Computed values

* D022 NbGa3(101) on top of hexagonal BN(0001): r2SCAN+rVV10 (remark: this method failed a lab check: work of separation) W_sep 0.349 J/m2
* Ir(001) in contact with BaO-ended BaZrO3(001) (cubic perovskite type): r2SCAN+rVV10 (remark: this method failed a lab check: a work of adhesion's change between two substrates) W_sep 1.31 J/m2, adhesion energy Wad (capped at twice the metal's surface energy) 1.31 J/m2, θc 129 deg
* orthorhombic SrZrO3(010) on top of hexagonal CuAlO2(10-10): r2SCAN+rVV10 W_sep 1.16 J/m2, shortest nearest-neighbor distance across the interface 1.90 Å, interfacial dipole energy -0.945 eV
* cubic BaSe(100) on top of cubic Mg2Sn(110), fit 2: r2SCAN+rVV10 W_sep 0.485 J/m2, shortest nearest-neighbor distance across the interface 2.75 Å, interfacial dipole energy -1.26 eV
* TiN(001) in contact with MgO(001) (rock salt type): r2SCAN+rVV10 (remark: this method failed a lab check: a work of adhesion's change between two substrates) W_sep 0.550 J/m2, adhesion energy Wad (capped at twice the metal's surface energy) 0.547 J/m2, θc 134 deg
* cubic MgTe2(100) on top of rhombohedral Al2O3(01-12): r2SCAN+rVV10 W_sep 0.741 J/m2, shortest nearest-neighbor distance across the interface 2.07 Å, interfacial dipole energy 1.25 eV
* cubic SrF2(111) on top of tetragonal K2PdCl4(100): r2SCAN+rVV10 W_sep 0.196 J/m2, shortest nearest-neighbor distance across the interface 2.71 Å, interfacial dipole energy 0.769 eV
* Pnma SrSnO3(001) on Cmc21 Sr2Nb2O7(010): r2SCAN+rVV10 W_sep 1.16 J/m2, shortest nearest-neighbor distance across the interface 2.42 Å, interfacial dipole energy -0.0665 eV